First-principles data

* Mo in Im-3m, #229, atomic S_ads on the (110) face, S adsorbed at the step and coordinated to 2 Mo in the edge row and 1 Mo in the terrace, on unreconstructed stepped (5 4 -1) with 11.5 Å terraces and steps parallel to [1-11], one S every 8.1 Å along the step: RPBE on rescaled PBEsol geometries (remark: not checked against measurements) relative energy ΔE with respect to the most favorable terrace site 0.08 eV
* NiAl in Pm-3m, adsorbed atomic N on the (110) surface, unreconstructed, with the step along [1-11], on the vicinal (5 4 -1) surface with terraces 10.5 Å wide, one N per 9.9 Å of step, with N at the step, bonded to 1 Al of the step's edge, 1 Al of the terrace, 1 Ni of the step's foot and 1 Al of the step's foot: PBEsol (remark: not checked against measurements) relative energy ΔE with respect to the most favorable terrace site -0.15 eV